Task: estimate the RPBE//rev-vdW-DF2 result for the reaction CH3CNC* + O* → CH2CNC* + OH* on Ru(0001).
Answer: E_act vs. separately adsorbed reactants 1.49 eV

Q: What does r2SCAN+rVV10//rev-vdW-DF2 give for the reaction H2O* + O* → 2 OH* on Mo(110) precovered with 10.7 O per nm² (1.12 nm² surface supercell) (remark: the same calculation in rev-vdW-DF2 missed its lab check on clean surfaces' barriers; the layer rearranges into a lower form than its reference; the layer has a lower arrangement that the search missed)?
A: The E_act vs. separately adsorbed reactants is 0.45 eV.

Task: estimate the RPBE//rev-vdW-DF2 result for the surface reaction CHCHCHCHCHCHO(ads) + O(ads) → CHCHCHCHCHCO(ads) + OH(ads) on Rh(111).
Answer: E_act vs. separately adsorbed reactants 1.49 eV

Task: estimate the r2SCAN+rVV10//rev-vdW-DF2 result for the reaction Ir(cod)(Cp)* + H* → Ir(cod)* + CpH* on Ir(211) (cod: 1,5-cyclooctadiene) (remark: the same calculation in rev-vdW-DF2 missed its lab check; the path may rise further; only an estimate, as no saddle converged).
Answer: E_act vs. separately adsorbed reactants 1.20 eV

Task: estimate the r2SCAN+rVV10//rev-vdW-DF2 result for the reaction NH2* + O* → NH* + OH* on Si-terminated Mo3Si(110) (remark: the same calculation in rev-vdW-DF2 missed its lab check; a lower minimum lies just before the saddle).
Answer: E_act vs. separately adsorbed reactants 0.63 eV

Q: What does rev-vdW-DF2 give for the reaction Sc(N(CH3)2)2* + H* → Sc(N(CH3)2)* + HN(CH3)2* on Al/Sc-terminated Al3Sc(111) (remark: this method missed its lab check; the saddle is only one stage's, and another may be higher; DFT didn't follow the whole path)?
A: The E_act vs. separately adsorbed reactants is 1.29 eV.

Task: estimate the r2SCAN+rVV10//rev-vdW-DF2 result for ligand transfer from Al(CH3CH(CH2)CH3)3I* to TiI3* giving Al(CH3CH(CH2)CH3)2I* and Ti(CH3CH(CH2)CH3)I3* on Al-terminated Al3Ti(110) (remark: the same calculation in rev-vdW-DF2 missed its lab check; may include the slab's own magnetism; only an estimate, as no saddle converged).
Answer: E_act vs. separately adsorbed reactants 1.15 eV

Q: What does optB88-vdW//rev-vdW-DF2 give for the reaction Ta(CH3)3Cl2* + H* → Ta(CH3)3Cl* + HCl* on Al-terminated Al3Ta(110) (remark: the same calculation in rev-vdW-DF2 missed its lab check; an adsorbed state has a lower form, perhaps behind a barrier; only an estimate, as no saddle converged)?
A: The E_act vs. separately adsorbed reactants is 0.63 eV.

Q: What does RPBE//rev-vdW-DF2 give for the surface reaction MoF5_ads + Si_ads → MoF4_ads + SiF_ads on Si-terminated tetragonal MoSi2(112) (remark: further bonds break past the saddle)?
A: The E_act vs. separately adsorbed reactants is 0.65 eV.